ωB97M-V//ωB97X-D3(BJ) run on gas-phase oxidative addition Ir(acac)(cod) + H2O → IrH(acac)(cod)(OH), acac: acetylacetonate, cod: 1,5-cyclooctadiene finished: κ_Eckart (highest TS, 100 °C) = 3.3, κ_Eckart (highest TS, 200 °C) = 2, κ_Eckart (highest TS, 300 °C) = 1.6, κ_Eckart (highest TS, 400 °C) = 1.4
ωB97X-D3(BJ) run on gas-phase protolysis NiCp2 + HCOOH → Ni(HCOO)Cp + CpH finished: ΔS_act at 298 K and 1 bar (triplet PES, separated reactants as reference) = -148.4 J/(mol K), zero-point correction to the triplet barrier height measured from the separated reactants = -11.4 kJ/mol
transition-state theory on optB88-vdW//r²SCAN+rVV10 (no better than guessing on published processes) run on bare W(110) versus amorphous Si3N4 with 4.3 NH2 and 4.3 NH per nm², initial uptake of bis(ethylbenzene)molybdenum after the inhibitor acetylacetone (enol) (100 Pa; a full layer wherever it stays), precursor at 10 Pa (remark: r2SCAN+rVV10 missed its lab check on sticking probabilities; first steps on ideal surfaces, not a film's selectivity; one patch of a glass that a learned potential made; the slab has a lower form; this approach missed its lab check on selectivity; uptake on Si3N4 is rough; uptake on W(110) may be too high) finished: orders of magnitude by which uptake on W(110) is faster than on Si3N4 at 150 °C = 1.8, orders of magnitude by which uptake on W(110) is faster than on Si3N4 at 250 °C = 1.5, orders of magnitude by which uptake on W(110) is faster than on Si3N4 at 350 °C = 1.2
r2SCAN run on O vacancy in the vicinity of the a-InGaZn4O7/a-Al2O3 interface, z = 6.4 Å into a-InGaZn4O7 (z = 0 at interface 1), bonding neighbors: 1 Ga, 1 In, 2 Zn, EF = 0 at the a-InGaZn4O7 VBM, O2 molecules as chemical potential reference (remark: one site in one model; not checked against measurements) finished: defect formation energy in charge state +1 = 2.41 eV, defect formation energy in charge state 0 = 3.38 eV
HSE06 on r²SCAN geometries run on amorphous-phase Ga2O3, O vacancy (charge +1; the missing O was bonded to 3 Ga; nearest metals Ga at 1.7 Å, Ga at 2.1 Å, Ga at 2.4 Å, Ga at 3.2 Å and Ga at 3.4 Å) (remark: not checked against measurements; a learned potential made the glass; this form is never the stable one in HSE06) finished: RMS field spread σB of the whole In, Ga and H EPR hyperfine pattern about its center of gravity = 149.8 mT, RMS field spread σB of the whole In, Ga and H EPR hyperfine pattern about its center of gravity (largest single-nucleus contribution excluded) = 7.4 mT, unpaired-spin participation ratio relative to the cell size (about 180 atoms) = 0.019
DD-r²SCAN + one-dimensional multiphonon theory with HSE06 coupling run on baddeleyite-type hafnium(IV) oxide, substitutional In impurity at the Hf site (InHf), spin state with total moment 2 μB for defect charge +1 and 1 μB for defect charge 0 (remark: the same atoms are lower as another defect; the host also self-traps holes; from an extrapolated curve; near or past the s-wave limit, so it only shows fast capture; such values missed their lab check badly, and real capture can be far faster) finished: direct non-radiative multiphonon capture cross-section for holes at 300 K, defect initially in charge state 0 = 4.6e-14 cm²
r²SCAN+rVV10 run on polar o-HfO2 with 3.12% of the cations replaced by Ce, zero stress, single Hf31CeO64 SQS cell, homogeneous polarization switching with polar and spacer layers interchanged (remark: this method missed its lab check; another path to the same state is lower; real films switch at far lower fields) finished: intrinsic coercive field from max. dE/dP along the path, forward switching = 16.9 MV/cm, ideal coercive field from the steepest point of the switching energy profile, backward = 16.9 MV/cm
PBE0-D3(BJ)//ωB97X-D3(BJ) run on dissociation of BiI2 into BiI and I in the gas phase (remark: not checked against measurements) finished: bond cleavage energy at 0 K = 1.80 eV
ωB97M-V/C-PCM//B3LYP-D4 run on Si-N bond breaking by H2O (H3PO4-assisted, aqueous, Si3N4 cluster model Si(NH2)3-NHSiH3), 1 M etchant, 3 more waters treated explicitly, associative channel (remark: this method missed its lab check; probably overstates the barrier, as another protonated group would leave first; ωB97M-V's Si-N barriers are far below those from measured etch rates) finished: Gibbs free energy barrier at 25 °C (largest rise from the reactants or any preceding minimum, including off-path minima) = 73.7 kJ/mol, lg(k/s⁻¹) per bond from Eyring theory at 25 °C and c(etchant) = 1 mol/L = -0.1
r2SCAN run on low-density a-InGaZnO4 model with ρ = 5.24 g·cm⁻³, O atom (bonded to 1 Ga and 2 Zn at 1.81 to 1.93 Å), no defects, quench #6 (remark: such values missed their lab check; a learned potential made the glass) finished: C_Q(¹⁷O) = 4.82 MHz, ηQ = 0.49
HSE06-D3(BJ)//r²SCAN+rVV10 run on (0001) surface of wurtzite CoO bearing 5.7 bridging OH groups per square nanometre, representing cobalt native oxide, reaction pyridine → C5H4N* + H* (by C-H scission), surface cell area 1.40 nm² (remark: r2SCAN+rVV10 missed its lab check on barriers; a lower path may exist; includes a rearrangement of the surface; other bonds change too) finished: activation barrier from the adsorbed state = 1.13 eV
PBEsol ΔSCF on r²SCAN+rVV10 geometries run on bare α-Al2O3 (0001) substrate, Si atom (in I3Si; bonded to 3 I, and to O of the surface) of reacted SiI4 (split into I3Si (on Al and O) and I (on Al)), adsorbed at an areal density of 0.73/nm² (remark: its lab check passed, but had no case like this; other products may be lower) finished: Si 2p3/2 XPS peak position on a binding-energy scale zeroed at the adsorbate-free surface's vacuum level and calibrated with one measured line = 107.70 eV
HSE06 run on Sr/Ge co-substituted wurtzite GaN with cation-site fractions of 8.33% Sr and 8.33% Ge, zero stress, single Ga40Sr4Ge4N48 SQS, monodomain state (remark: not checked against measurements) finished: piezoelectric modulus e33 = 0.73 C/m2, piezoelectric modulus e31 = -0.31 C/m2, piezoelectric modulus e15 = -0.32 C/m2, effective thin-film piezoelectric coefficient e31,f = -0.53 C/m2
RPBE on rescaled r²SCAN geometries (VASP) run on Ru (space group Fm-3m), Sb on Ru's site at the intrinsic stacking fault on (111) (remark: not checked against measurements; the reference site may not be converged) finished: segregation energy at the site closest to the fault plane (negative = bound) = 0.738 eV, segregation energy at the lowest-energy site near the fault (negative = bound) = -0.049 eV
HSE06 run on 4H-carborundum, Cr hopping between interstitial positions, path: the lowest for long-range travel within one plane, charge 0 (remark: a change of spin could lower the barrier; a doubtful electronic state; not checked against measurements) finished: activation barrier for hopping = 3.32 eV, pressure derivative of the migration barrier, dE_m/dP = 9.4 Å³
ωB97M-V//ωB97X-D3(BJ) run on the gas-phase ion-pair formation e⁻ + RhCp(PF3) → Rh(PF3)⁺ + Cp⁻ + e⁻ (remark: not checked against measurements; a ground state's spin is unsure) finished: 0 K thermochemical threshold energy = 8.76 eV